Simulation summary

HSE06 gives a Ba_La center in hexagonal LaAu5 [#191] (1 of 6 replaced) (remark: doubtful: it includes the strain energy of another functional's geometry) a substitution energy E_sub of 0.29 eV.
PET-OMAD-S (machine-learned potential) predicts that a Ba_Sr center in tetragonal SrLa2Ag [#99] (1 of 8 replaced) (remark: doubtful: it relaxed to a cell whose proportions differ from the given one's by over 8%) has a substitution energy E_sub of 0.14 eV.